Calculated properties

formula	space group	case	method	shortest O-Si distance [Å]
NiSi	Pnma	interstitial O, another low site, O next to 3 Si, host Ni displaced off the lattice sites, 1.17 Å from the nearest ideal Ni site	r2SCAN	1.74